Simulation summary

1. Li4Sr3Ge2N6 [C2/m]: HSE06 calculated band gap 3.40 eV
2. Na3V2Te2O12 [P1]: HSE06 calculated band gap 1.95 eV
3. CsMnCr(CN)6 [F-43m]: r2SCAN calculated band gap 1.21 eV
4. CoI2 [P4_2/nmc]: r²SCAN+rVV10 calculated band gap 1.20 eV
5. Li3YBi2 [P-3m1]: r2SCAN calculated band gap 0.00 eV
6. Tl2AgGaF6 [Fm-3m]: an optimally tuned hybrid with spin-orbit coupling calculated band gap 6.80 eV
7. Sr5P4 [Cmce]: HSE06 calculated band gap 1.53 eV
8. La2IBr2 [C2/m]: HSE06 calculated band gap 0.60 eV
9. BaBiTeS2 [Pm]: HSE06 calculated band gap 0.58 eV
10. BaSi3 [I4/mmm]: PBE calculated band gap 0.00 eV
11. CaMn2F6 [I4/mmm]: r²SCAN+U calculated band gap 4.63 eV
12. K4CdAs2 [R-3m]: r²SCAN+rVV10 calculated band gap 0.96 eV
13. CuTiSnS4 [Imma]: HSE06 calculated band gap 0.24 eV
14. Ta2WRu5B2 [P4/mbm]: r2SCAN calculated band gap 0.00 eV
15. TiNb2Ni4Pt3 [Cm]: PBE calculated band gap 0.00 eV
16. orthoferrite TmFeO3: HSE06 (remark: 4f levels left out) calculated band gap 3.67 eV